Computed values

crystal, space group, method, result
HfTi₃C₂As₂, "P3m1, #156", DFT (r2SCAN), field gradient Vzz (Hf) 1.55 ×10²¹ V/m²; field gradient's asymmetry (Hf) 0.00; quadrupole coupling size (Hf) 126 MHz; highest NQR line (Hf) 27.0 MHz
CsAgCu₂S₂, "C2/m, #12", r2SCAN+rVV10, field gradient Vzz (Cs) 3.66 ×10²¹ V/m²; field gradient's asymmetry (Cs) 0.46; quadrupole coupling size (Cs) 0.303 MHz; highest NQR line (Cs) 0.064 MHz; field gradient Vzz (Ag) -18.8 ×10²¹ V/m²; field gradient's asymmetry (Ag) 0.04
Cs₂CrCl₆, "P6₃mc, #186", r2SCAN+U+rVV10, field gradient Vzz (Cr) 8.78 ×10²¹ V/m²; field gradient's asymmetry (Cr) 0.00; quadrupole coupling size (Cr) 31.8 MHz; highest NQR line (Cr) 15.9 MHz
LiGaNpCl₆, "P4₂nm, #102", r2SCAN+U, field gradient Vzz (Li) 0.021 ×10²¹ V/m²; field gradient's asymmetry (Li) 0.60; quadrupole coupling size (Li) 0.020 MHz; highest NQR line (Li) 0.011 MHz; field gradient Vzz (Ga) 0.39 ×10²¹ V/m²; field gradient's asymmetry (Ga) 0.31
ZrTi2GaC, P4/mmm, DFT (r2SCAN), field gradient Vzz (Zr) -20.0 ×10²¹ V/m²; field gradient's asymmetry (Zr) 0.00; quadrupole coupling size (Zr) 85.2 MHz; highest NQR line (Zr) 25.6 MHz; field gradient Vzz (Ti) -13.5 ×10²¹ V/m²; field gradient's asymmetry (Ti) 0.20
Ag₃MoO₃F₃, "R3, #146", DFT (r2SCAN), field gradient Vzz (Mo) 8.94 ×10²¹ V/m²; field gradient's asymmetry (Mo) 0.00; quadrupole coupling size (Mo) 4.75 MHz; highest NQR line (Mo) 1.43 MHz; field gradient Vzz (O) 1.10 ×10²¹ V/m²; field gradient's asymmetry (O) 0.80
KBePuSe₃, "P2₁/m, #11", r2SCAN+rVV10, field gradient Vzz (K) -0.96 ×10²¹ V/m²; field gradient's asymmetry (K) 0.78; quadrupole coupling size (K) 1.41 MHz; highest NQR line (K) 0.772 MHz; field gradient Vzz (Be) -0.29 ×10²¹ V/m²; field gradient's asymmetry (Be) 0.28
CoNi2, C2/m, DFT (r2SCAN), field gradient Vzz (Co) -2.32 ×10²¹ V/m²; field gradient's asymmetry (Co) 0.78; quadrupole coupling size (Co) 23.6 MHz; highest NQR line (Co) 4.72 MHz